Simulation summary

1. N vacancy near the interface of SiO2 on Si3N4 (model 2), 6.3 Å into the amorphous Si3N4 from interface 2, at a site bonded to 3 Si: r²SCAN (remark: one site in one model; shallow levels aren't counted; its rebonding leaves an atom further out short of a bond; the defect moves or rebonds away from this site) equilibrium charge state for E_F = E_VBM of a-Si3N4 3 e, q at E_F = E_CBM of amorphous Si3N4 -3 e
2. H_i point defect near the interface of a-Al2O3 on a-Si3N4, 4.6 Å into the amorphous Al2O3 from interface 1, bonded to 1 O at charge +1, bonded to 1 Al at charge -1: TASK (remark: one site in one model; shallow levels aren't counted; its depth differs with its charge) equilibrium charge state for E_F = E_VBM of a-Si3N4 1 e, q at E_F = E_CBM of amorphous Si3N4 -1 e